First-principles data

Formula & Symmetry & System & Functional & Remark & Result \\
\hline
Cd2SPo (110) surface & I-42d & film thickness 8.9 Å & optB88-vdW & - & calculated smallest direct gap 1.211 eV \\
Zr2N & I4_1/amd & As at the N position, 1 out of 10 & r²SCAN+D3(BJ)-ATM & - & density of states within about 0.4 eV of the Fermi level 0.439 states/eV per atom \\
HfCuSi2 & - & (100) film, about 7 Å thick, with Ag for the outermost Cu & HSE & - & work function 4.48 eV \\
Fe2Co2Ge & - & (0001)-cut slab, ~12 Å thick, indexed on the ordered crystal's axes, outermost Fe replaced by Ni & r²SCAN & - & density of states within about 0.2 eV of the Fermi level 0.597 states/eV per atom; spin polarisation near the Fermi level -40.64 %; largest spin moment on one atom 2.874 μB \\
KTaO3 & Pm-3m & Mg substituting for K, 1 in 8 & r²SCAN+D3(BJ)-ATM & - & calculated gap between filled and empty levels 0.000 eV \\
Zr2S & P6_3/mmc & - & GFN1-xTB (tight binding) & - & density of states within about 0.4 eV of the Fermi level 4.191 states/eV per atom \\
ordered PbHf0.5Ti0.5O3 & Cm & neutral vacant Pb site (site 1 of 2), pure-element reservoirs, 30-atom supercell & rSCAN & doubtful: it includes the strain energy of another functional's geometry & formation energy 5.19 eV \\
CaPd2Au4 & I4/mmm & - & HSE & - & bulk modulus 115 GPa \\
sodium manganese silicate & Pc & Sr at the Na position (site 1 of 2), 1 out of 8 & r²SCAN+rVV10 & - & substitution energy 0.11 eV \\
ordered Hf0.5Ti0.5As0.5P0.5 & P-3m1 & - & GGA-PBEsol & - & elastic constant C33 246.2 GPa; elastic constant C44 138.3 GPa; Poisson's ratio (Hill average) 0.250; longitudinal speed of sound in a polycrystal 5.630 km/s; transverse speed of sound in a polycrystal 3.252 km/s; elastic Debye temperature 417.8 K \\
sinoite (disilicon dinitride oxide) & - & Ru at the Si position, Ru doping level: 12.5% & HSE & - & calculated widest gap near the Fermi level 2.753 eV; calculated gap between filled and empty levels 2.753 eV \\
Rh2Ni3 & - & (0001)-cut slab, approximately 10 Å thick, {111} in cubic notation, with copper replacing the outermost nickel & GGA-PBEsol & - & mean distance to the nearest neighbour 2.563 Å; height between the outermost atoms 8.394 Å; distance from a replaced site to the nearest atom of the rest of the film 2.604 Å \\